DFT results

monoclinic SnMgGe2N4 (space group Cm, monoclinic) by DFT-r2SCAN => average distance from the Mg site to its 3 nearest neighbors 2.095 angstrom